Calculated properties

Task: estimate the HSE06 at r2SCAN's lattice result for the B-P pair (B_C–P_Si) in 3C-SiC (F4̄3m) (3C polytype, charge 0, C3v symmetry).
Answer: interatomic distance d_P–C from the defect P, averaged over 3 adjacent C atoms 1.837 Å and B–P bond length at the defect 1.849 Å

Q: What does RPBE//rev-vdW-DF2 give for CH₃F adsorbed on the Si/Ti termination of Ti₅Si₃(0001) (remark: the same calculation in rev-vdW-DF2 missed its lab check; the program warned about an electronic state)?
A: The binding energy to the surface (negative if bound) is -0.13 eV and the formation energy E_f with respect to gaseous CH₄, HF and H₂ is 1.08 eV.

Task: estimate the ωB97X-D3(BJ) result for the saddle point for gas-phase formation of Ti(SiF₂CH₃)Cl₃ from Ti(CH₃)Cl₃ and SiF₂ by insertion (singlet path).
Answer: magnitude of the imaginary wavenumber 94 1/cm and total Hirshfeld charge of the reactant 1 fragment 0.00 e

Task: estimate the r²SCAN result for a Zn atom (bonded to 4 O at 1.87 to 2.19 Å) in a-In-Zn-O (cation ratio In:Zn = 2:1) (defect-free, quenched sample 3) (remark: such values missed their lab check; a learned potential made the glass).
Answer: ⁶⁷Zn C_Q 34.9 MHz and EFG asymmetry parameter η 0.63

Task: estimate the ωB97M-V/C-PCM//B3LYP-D4 with no outer waters and a literature proton hydration energy result for the dissociation of aqueous [Au(C₃H₃O₄)(H₂O)₃]²⁺ into [Au(C₃H₃O₄)(OH)(H₂O)₂]⁺ and H⁺ (ligand, in any protonation state: malonate) (remark: the same calculation in ωB97M-V/SMD missed its lab check).
Answer: −log₁₀ K_a (T = 25 °C) -21.2

Q: What does PBEsol ΔSCF on r2SCAN+rVV10 geometries give for a C atom (bonded to O and 2 C, and to O of the surface) of intact adsorbed hexafluoroacetylacetone (enol) on hydroxylated monoclinic HfO2(-111), with 2.3 terminal OH, 2.3 bridging OH and 2.3 H2O per nm² (coverage 0.76 per nm²) (remark: its lab check passed, but had no case like this; at best metastable, as a reacted form is lower; a bond of the surface opens)?
A: The C 1s binding energy (referenced to the vacuum level of the adsorbate-free surface, calibrated to one measured line) is 293.33 eV.

Task: estimate the HSE06 at r2SCAN's lattice result for substitutional Si on the Zr site (Si_Zr) in baddeleyite (ZrO₂) (charge -1, C1 symmetry, local vibrational mode: the highest of 2, mainly a stretch of O-Si) (remark: its lab check passed, but had no case like this).
Answer: harm. freq. 874 1/cm

Task: estimate the RPBE at r2SCAN's lattice result for In on Zn's site next to Li on Zn's site in zinc-blende ZnSe (F-43m) (charge 0, Cs symmetry, local vibrational mode: the highest of 3).
Answer: harmonic wavenumber for a supercell of 64 lattice sites with single-k-point sampling 433 1/cm

Q: What does RPBE//r2SCAN+rVV10 give for the reaction O-SiH2(NEt2)* + N2H4 → O-SiH2(NHNH2)* + HNEt2 (co-reactant's ligand exchange; following O-H* + SiH2(NEt2)2 → O-SiH2(NEt2)* + HNEt2; the grafted Si is bonded to one O of the surface) on α-cristobalite SiO₂(101) at a hydroxyl coverage of 4.9 nm⁻² (one OH per silanol Si) (1.63 nm² cell) (remark: r2SCAN+rVV10 missed its lab check on barriers; a higher saddle may lie on the way; the by-product is still bonded)?
A: The back-reaction barrier from the surface-bound products is 0.10 eV.

Task: estimate the RPBE on r2SCAN geometries result for substitutional Pt on the Ru site in amorphous Ru₈₀P₂₀ (mean over sites) (remark: the same calculation in r2SCAN missed its lab check; a learned potential made the glass; sites were chosen for an easy hop of the host's atom).
Answer: vacancy-hop activation energy relative to Ru self-diffusion (migration barrier difference minus binding energy) -0.22 eV

Task: estimate the r2SCAN with half a core hole result for an O atom (neighbours Zn at 1.93 Å (which has 3 O), Zn at 1.94 Å (4 O), Zn at 1.95 Å (4 O), Zn at 2.15 Å (4 O)) in a-Ga-Zn-O (cation ratio Ga:Zn = 1:5) (defect-free, quenched sample 5, 1 eV broadening, energy scale calibrated to ZnO's measured peak) (remark: such values missed their lab check; a learned potential made the glass).
Answer: E_onset (O K-edge, σ = 0.25 Mb) 531.80 eV, O K-edge XAS centroid (528–548 eV) 539.10 eV, oxygen K-edge absorption peak energy (1st of 3 peaks) 534.2 eV, position of the 2nd of 3 oxygen K-edge absorption peaks 537.4 eV and energy of the 3rd of 3 absorption maxima at the oxygen K edge 543.2 eV

Q: What does r2SCAN+rVV10 give for a Pca2_1 Hf₀.₅Zr₀.₅O₂ (101) slab in vacuum (4 cation layers) (polar axis c, Hf and Zr in alternate planes, with 1 × (OH⁻ added on the positive face and H⁺ added on the negative face) per 37 Å² cell) (remark: not checked against measurements)?
A: The surface stress f_xx (x along the 5.04 Å cell edge, tensile > 0) is 0.21 N/m, the surface stress component perpendicular to the 5.04 Å axis (positive in tension) is 4.87 N/m and the magnitude of the surface stress f_xy (x along the 5.04 Å cell edge) is 1.60 N/m.

Task: estimate the PBEsol ΔSCF on r2SCAN geometries result for an O atom (bonded to 1 Al at 1.77 Å, 1 Hf at 1.99 Å and 1 Ti at 2.04 Å; bonded to the added Al; 2.0 Å into the monoclinic HfO2(010) from the electrode's outer plane) at Al on Hf's site (3.3 Å into the monoclinic HfO2(010) from the electrode's outer plane) in a stack of HfO₂ (monoclinic, (010) orientation) between TiN(001) electrode layers (remark: atoms' shifts narrowly missed their lab check; one small model of the interface; the stack has a lower, rebuilt form).
Answer: O 1s binding energy shift with respect to the same atom without the defect -0.26 eV, O 1s core-level shift in the initial-state approximation, with respect to the same atom in the absence of the defect -0.41 eV and O 1s chemical shift due to final-state effects, relative to the same atom in the defect-free system 0.15 eV

Q: What does rev-vdW-DF2 give for the band of the antisymmetric N-H stretch of hydrogen-bonded NH2 bonded to Ga (one mode per cell) at the reacting site after the step N-H* + SiMe3(NMe2) → N-SiMe3* + HNMe2 on GaN(101̄0) surface with each top-layer Ga capped by one NH₂ and each top-layer N by one H (1.0 nm² cell) (remark: the product may have lower forms)?
A: The harm. freq. is 3444 1/cm.

Task: estimate the HSE06 (relaxed in HSE06) result for a single H substituting for one O in amorphous Ga–Sn oxide of composition Ga:Sn = 1:1 (remark: a learned potential made the glass; not checked against measurements; leaves out levels buried in the valence band; some of its traps are shallow in r2SCAN, and may ionise in a larger cell).
Answer: standard deviation over sites of the occupied Kohn-Sham defect level, charge -1 0.30 eV

Q: What does DD-r2SCAN give for substitutional Te on the O site (Te_O) in wurtzite ZnO (P6₃mc) (net spin 0 μB at charge +4 and 1 μB at charge +3, in a metastable form at charge +3) (remark: the same atoms are lower as another defect; a lower electronic state was found; one charge is never the lowest (negative U); an unsure charge correction; one vibration describes it poorly; from an extrapolated curve; such barriers missed their lab check, and real ones can be far lower)?
A: The height of the crossing point above the initial-state minimum in the configuration coordinate diagram, electron capture at q = +4 is 0.93 eV.

Task: estimate the ωB97M-V//r2SCAN+rVV10 result for the ligand transfer F* + SiCl(CH3)3 → Cl* + SiF(CH3)3, which hands Cl to a top Al atom (originally bonded to 3 O and 3 F) on fluorinated α-Al2O3(0001), with 15.3 F per nm² (1.37 nm² cell) (remark: not checked against measurements; a surface atom is also pulled from its site; the product has a lower form).
Answer: reaction energy from the separated reactants to the separated products 2.36 eV and ΔE_des of the gaseous product 0.99 eV

Task: estimate the r2SCAN+rVV10 result for CH4 adsorbed on bare GaSb(110) (coverage 0.63 per nm², intact).
Answer: net charge of the adsorbed species by Bader partitioning -0.03 e and adsorption-induced change in vacuum level, ΔE_vac -0.08 eV

Task: estimate the GGA-PBEsol result for the band of the skeletal bend at N bonded to two C and two Ir (mixed with the rock of CH3 bonded to N; the highest in wavenumber of 3 such; one mode per cell) at the reacting site before the step NMe2* + H* → HNMe2 (earlier: HNMe2 dissociates at a bond to H) on pristine Ir(111) (1.0 nm² cell) (remark: such values missed their lab check in r2SCAN+rVV10).
Answer: harm. freq. 510 1/cm

Q: What does r²SCAN give for a Zn atom (bonded to 4 O and 1 H; to 4 O without the defect; 2.21 Å from the defect) at an O vacancy holding one H (charge -1; as H on metal; the missing O was bonded to 1 In, 1 Ga and 2 Zn; nearest metals Ga at 1.7 Å, Zn at 1.9 Å, In at 2.1 Å, Zn at 2.2 Å and Zn at 3.4 Å) in amorphous InGaZnO₄ quenched at 270 K/ps (remark: such values missed their lab check; a learned potential made the glass; metals trap two of the electrons, and in HSE06 such forms are almost never as stable as charge +1)?
A: The ⁶⁷Zn C_Q is 20.0 MHz and the EFG asymmetry parameter η is 0.23.

Q: What does RPBE-D3//r2SCAN+rVV10 give for NH2 adsorbed on bare zinc-blende ZnS(110) (coverage 0.82 per nm², intact) (remark: the same calculation in r2SCAN+rVV10 missed its lab check)?
A: The ΔE_ads (negative means binding) is -1.07 eV.

Q: What does r2SCAN ΔSCF give for the N-S pair (N_O–S_O) in β-Ga₂O₃ (charge +3, on the O site with 3 Ga at 1.84 to 1.94 Å, atom: N with 1 S at 1.62 Å and 3 Ga at 1.95 to 2.26 Å, part of the defect) (remark: such values missed their lab check)?
A: The N 1s XPS chemical shift vs. N on the O site (q = -1) is 3.48 eV, the initial-state contribution to the N 1s core-level shift relative to substitutional N on the O site in charge state -1 is 3.43 eV and the core-hole screening contribution to the N 1s binding-energy shift with respect to substitutional N_O with charge -1 is 0.05 eV.

Task: estimate the DD-RSH-CAM result for Ru on In's site in InAl3P4 (P-43m) (an ordered alloy).
Answer: zero-phonon line for electron capture in charge state +1 1.43 eV, reorganization energy for electron capture by the q = +1 defect 0.26 eV, ⟨ħω⟩ (e⁻ capture, initial q = +1) 37 meV, HR factor S, lower limit (e⁻ capture, charge state +1) 6.9, configuration-coordinate crossing-point barrier for electron capture by the +1 charge state 1.33 eV and PL peak position for radiative electron capture by the +1 charge state 1.17 eV

Task: estimate the r²SCAN result for an O atom (of a hydroxyl; neighbours In at 2.13 Å (which has 6 O), In at 2.16 Å (6 O); H at 0.985 Å; 0.98 Å from the defect) at interstitial H (charge +1; as a hydroxyl; nearest metals In at 2.5 Å, In at 2.6 Å, In at 2.7 Å, In at 2.7 Å and Ga at 3.2 Å) in a-In-Ga-O (cation ratio In:Ga = 2:1) (remark: such values missed their lab check; a learned potential made the glass).
Answer: nuclear quadrupole coupling constant C_Q of ¹⁷O -5.59 MHz and EFG asymmetry parameter η 0.54

Q: What does r2SCAN+rVV10 give for the band of the rock of NH2 bonded to two Si (one mode per cell) at the reacting site before the step N-MoF5* + N2H4 → N-MoF4(NHNH2)* + HF (earlier: MoF6 binds at N-H and loses F as HF; one surface proton had also moved) on β-Si₃N₄(0001) functionalized with NH₂ at 6.0/nm² and NH at 6.0/nm² (1.5 nm² cell)?
A: The contribution of the assigned motion to the band is 76 %.

Q: What does harmonic transition-state theory on rev-vdW-DF2 give for the *Al(CH₃CH(CH₂)CH₃)3 + *RuCl₂(CO)₃ → *Al(CH₃CH(CH₂)CH₃)3Cl + *RuCl(CO)₃ step over the Al–Ru-terminated RuAl (110) facet (remark: this method missed its lab check on barriers; close to its periodic image, so may depend on the cell's size; a much lower path may exist; only an estimate, as no saddle converged)?
A: The log10 of the forward rate constant in s⁻¹ at 200 °C, per site at unit coverages is -21.9, the log10 of the forward rate constant in s⁻¹ at 300 °C, per site at unit coverages is -15.7, the log10 of the forward rate constant in s⁻¹ at 400 °C, per site at unit coverages is -11.3 and the log10 of the reverse rate constant in s⁻¹ at 300 °C, per site at unit coverages is -13.8.

Task: estimate the PBEsol on r2SCAN+rVV10 geometries result for GdScO₃ in its perovskite form ((111) film at 0% biaxial strain, space group P21/c, pseudocubic axes a ≤ b ≤ c) (remark: not checked against measurements; functionals give different space groups).
Answer: ⟨Z*_aa⟩ of O -2.49 e, ⟨Z*_bb⟩ of O -2.71 e and mean Z*_cc(O) -2.71 e

Q: What does GGA-PBEsol give for a single adatom of Pt at a step of type A (square microfacet) on Ti(0001) (remark: the program warned about an electronic state)?
A: The total-energy difference, adatom at the base of the step minus adatom on the terrace is -0.446 eV.

Task: estimate the optB88-vdW//rev-vdW-DF2 result for the reaction Co(tmeda)Cl2* → Co(CH3N(CH2)CH2CH2N(CH3)CH3)Cl2* + H* on Si-terminated CoSi2(111) precovered with 6.1 I per nm² (1.49 nm² cell, tmeda: tetramethylethylenediamine) (remark: the same calculation in rev-vdW-DF2 missed its lab check on clean surfaces' barriers; an adsorbed state may be short-lived; the layer rearranges into a higher form than its reference, and a lower one may exist; the search may have missed a lower arrangement of the layer; the barrier may be too low, as DFT didn't follow the whole path).
Answer: forward barrier E_a,fwd, referenced to the adsorbed reactant 1.36 eV

Task: estimate the r2SCAN+rVV10 result for the removal of one surface atom as Zr(g) on H/ZrN(100) with 4.8 H atoms nm⁻² adsorbed on the originally clean surface (0.84 nm² cell) (remark: not checked against measurements; a rebuilt layer, which a real surface needn't reach; an upper bound).
Answer: minimum removal energy over the sites sampled, any ligands coming from the surface 9.20 eV

Task: estimate the LAK on r2SCAN geometries result for an O atom (bonded to 1 In and 3 Zn; 2.93 Å from the defect) at an O vacancy holding one H (charge +1; as H on metal; the missing O was bonded to 2 In and 2 Zn; nearest metals Zn at 2.0 Å, In at 2.2 Å, Zn at 2.3 Å, In at 2.4 Å and In at 2.8 Å) in amorphous In-Zn oxide (In:Zn = 1:5) (remark: such values missed their lab check; a learned potential made the glass).
Answer: nuclear quadrupole coupling constant C_Q of ¹⁷O -1.90 MHz

Task: estimate the rev-vdW-DF2 result for Al(N(CH3)2)(acac) adsorbed on Al-terminated NiAl(100) (acac: acetylacetonate) (remark: this method missed its lab check).
Answer: E_f [Al(s)/CH₄(g)/H₂O(g)/NH₃(g)/H₂(g) references] 2.03 eV